Computed values

| Crystal | Space group | System | Method | Remark | Lattice thermal conductivity within one 100 nm grain (a) [W/(m K)] | Lattice thermal conductivity within one 100 nm grain (b) [W/(m K)] | Lattice thermal conductivity within one 100 nm grain (c) [W/(m K)] |
|---|---|---|---|---|---|---|---|
| MgMnTeO6 | P-31c | temperature: 300 K | r2SCAN+U | - | 10 | 10 | 4.2 |
| KLiSe | P4/nmm | temperature: 300 K | DFT-r2SCAN | - | 3.8 | 3.8 | 1.8 |
| Mg2SeS | P-4m2 | temperature: 600 K | DFT-r2SCAN | - | 6.5 | 6.5 | 4.5 |
| ZnMnF6 | R-3 | temperature: 300 K | r2SCAN+U | - | 3.6 | 3.6 | 4.9 |
| RhSiTe3 | R-3 | temperature: 300 K | r2SCAN+rVV10 | - | 8.8 | 8.8 | 0.62 |
| NiMnTi2O6 | R3 | temperature: 600 K | r2SCAN+U | - | 3.6 | 3.6 | 3.1 |
| Mg2MnAl3S8 | R-3m | at 300 K | DFT-r2SCAN | metallic, and in good metals electrons carry most of the heat; the lattice part leaves out scattering by electrons, so may be too high | 4.1 | 4.1 | 3.7 |
| K2Cu3P4O12F4 | P21/c | temperature: 300 K | DFT-r2SCAN | - | 0.82 | 1.0 | 0.55 |